When the reaction Mo(CH2CHCH2)Cp(CO)2* → MoCp(CO)2* + CH2CHCH2* on Mo(110) precovered with 11.4 O per nm² (1.75 nm² cell) is calculated with optB88-vdW//rev-vdW-DF2 (remark: the same calculation in rev-vdW-DF2 missed its lab check on clean surfaces' barriers; the layer has a lower arrangement that the search missed; the layer rearranges into a higher form than its reference, and a lower one may exist; the clean surface's value is doubtful), the transition-state energy relative to that on the clean surface, both referenced to the gas phase is 3.65 eV.
When cadmium replacing silicon at the Shockley partial of 90° character in Si (Fd-3m) (Burgers vector 1/6⟨112⟩, line along ⟨110⟩, glide plane (111), core structure: glide set, with the double-period reconstruction, one defect per 15.4 Å of line) is calculated with DFT-r2SCAN (remark: not checked against measurements), the charge transition level ε(0/-1) at the dislocation core, relative to the bulk VBM is 0.51 eV, the charge transition level ε(+1/0) in the bulk, relative to the VBM is 0.07 eV, the charge transition level ε(0/-1) in the bulk, relative to the VBM is 0.30 eV and the charge transition level ε(-1/-2) in the bulk, relative to the VBM is 0.63 eV.
When perovskite CaTiO3 with 1 K for Ca and 1 Ta for Ti per 8 formula units (one quasi-random cell, stress-free, space group P1) is calculated with r²SCAN+rVV10 (remark: not checked against measurements), the average distance from Ta to its bonded neighbors is 1.975 angstrom, the minimum bond length around Ta is 1.955 angstrom, the Ta effective coordination number is 6, the maximum displacement d_max of Ta from its ideal site is 0.05 angstrom and the maximum displacement d_max of O from its ideal site is 0.49 angstrom.
When O trapped at a vacancy of Zr in ZrSi2 (Cmcm) (O next to 2 Si) is calculated with PBEsol on rescaled r²SCAN geometries (remark: not checked against measurements), the binding energy of interstitial oxygen to the vacancy excluding ZPE (positive for attraction) is 0.84 eV and the vacancy trap binding energy for the oxygen interstitial (attraction positive, r2SCAN ZPVE included) is 0.85 eV.
When an extra Br atom in amorphous Ta36Si14N50 (in one cell, at the most stable site, with nearby atoms Ta 2.63, Si 2.69, N 2.70, N 2.72, N 2.80, N 2.81, Ta 2.84, Ta 2.87, N 2.88, N 2.93, Ta 3.09 Å away) is calculated with DFT-r2SCAN (remark: a learned potential made the glass), the ω_min of the three Br vibrational modes in the frozen-host approximation is 158 cm⁻¹, the Br vibrational frequency (host atoms fixed, middle of three modes) is 194 cm⁻¹ and the bromine vibrational wavenumber in the fixed host (highest of three modes) is 214 cm⁻¹.
We ran HSE06 on r²SCAN geometries on Zn_Ga at the Ga core of the perfect 60° dislocation in GaAs (F-43m) (Burgers vector 1/2⟨110⟩, line along ⟨110⟩, glide plane (111), core structure: glide set, with a 5/7 ring and a single period, one defect per 16.0 Å of line) (remark: the same calculation in r2SCAN missed its lab check in Si; includes the potential of a charged line, which depends on the cell) and found that its defect–dislocation binding energy at EF = EV + 0.17 eV, positive for attraction is 0.37 eV and its defect–dislocation binding energy at EF = EV + 1.08 eV, positive for attraction is 0.37 eV.
We ran HSE06 on r²SCAN geometries on an O atom (bonded to 3 Ga at 1.86 to 1.90 Å) (the 2nd highest in coupling of 4 such) in amorphous Ga2O3 (defect-free, quenched sample 7) (remark: such values missed their lab check; a learned potential made the glass) and found that its ¹⁷O quadrupolar coupling constant C_Q is 6.20 MHz.
When the reaction of WBr5 with N2H4 to form W(NH2NH)Br4 and HBr in the gas phase is calculated with r²SCAN-D4//ωB97X-D3(BJ) (remark: the same calculation in ωB97M-V missed its lab check on activation energies; strong spin-orbit coupling is left out), the activation enthalpy at 298 K relative to the separated reactants on the doublet surface is -33.1 kJ/mol.
When a surface O atom (bonded to H and 3 Zn; donating an H bond to S; 0.1 Å below the adsorbate-free surface's top heavy atom) beside reacted EtSH (split into C2H5S (on Zn) and H (on O)) on pristine wurtzite ZnO(10-10) (coverage 0.75 per nm²) is calculated with r²SCAN ΔSCF on r²SCAN+rVV10 geometries (remark: its lab check passed, but had no case like this; other products may be lower), the O 1s core ionization energy (relative to the vacuum level of the surface with no adsorbate, calibrated using one experimental peak) is 536.92 eV, the O 1s core-level shift with respect to the substrate line is 1.45 eV, the ΔBE_initial(O 1s) vs. substrate peak is 0.85 eV and the screening component of the substrate-referenced oxygen 1s binding-energy shift is 0.60 eV.
We ran DFT-r2SCAN on He at a vacancy trap on the N sublattice of WN (Pm-3m) (remark: not checked against measurements; a site further from the vacancy may bind it more) and found that its log₁₀(N_vac/N_host) for a trapped He fraction of 0.5 at T = 100 °C is -1.9, its log₁₀(N_vac/N_host) for a trapped He fraction of 0.5 at T = 400 °C is -1.6 and its log₁₀(N_vac/N_host) for a trapped He fraction of 0.5 at T = 800 °C is -1.4.
When the reaction Ti-O + H2 → Ti-H + H-O of one molecule with one Ti-O bond in non-crystalline SrTiO3 (at one 1.84 Å bond picked for a low product, with the attacked Ti bonded to 5 O, and the leaving O to 1 Ti and 4 Sr at angles of 89°, 95°, 105° and 159° to the bond) is calculated with r²SCAN on r²SCAN+rVV10 geometries (remark: barely checked against measurements; a learned potential made the glass; other bonds change too; probably about 0.2 eV too low, to judge by coupled cluster on molecules; the search is unsure in glasses with a metal; reducing the cations instead may be far more favourable; the attacked bond doesn't fully break), the transition state energy ETS (referenced to the free gas and pristine glass) is 1.31 eV.
We ran RPBE//r²SCAN+rVV10 on the etch step (*N)2(*NH)SiH + HF(g) + NH3(g) → (*N)2SiHF···*NH2 + NH3(g) (HF adding across the Si-N back bond (to *NH), with NH3 as the proton's relay) on β-Si3N4(0001) with 6.0 Si-H and 6.0 NH per nm² (1.50 nm² cell) (remark: not checked against measurements) and found that its co-adsorption energy of the two reactant molecules (negative if bound) is -0.56 eV, its energy of reaction for infinitely separated reactants and products is 0.42 eV, its final-state energy relative to the separated reactants (products still adsorbed) is 0.71 eV and its energy required to desorb the volatile reaction product is -0.29 eV.